First-principles data

| Crystal | System | Functional | m_sph of the departing fragment at t = 13.52 fs [μ_B] | m_sph of the departing fragment at t = 26.99 fs [μ_B] | m_sph of the departing fragment at t = 41.92 fs [μ_B] | m_sph of the departing fragment at t = 57.28 fs [μ_B] | m_sph of the departing fragment at t = 76 fs [μ_B] | m_sph of the departing fragment at t = 100.72 fs [μ_B] |
|---|---|---|---|---|---|---|---|---|
| initially bare monoclinic HfO2(-111), then modified (O replaced by 2 F: 0.8 per nm²) | recoil ejection of HfF2 from the surface, kick along the outward normal to the group HfF2 as a whole with ligands that it shared with its neighbours, which has 5 Hf-O and 3 F-Hf bonds to the surface and whose Hf lies 1.23 Å below the highest atom, 1.31 nm² cell at 0 K, one trajectory after a recoil of 21.24 eV, the departing fragment being the kicked atoms with any ligands that hung on them, less any that have broken away | r2SCAN molecular dynamics | 0.00 | 0.00 | 0.00 | 0.00 | 0.00 | 0.00 |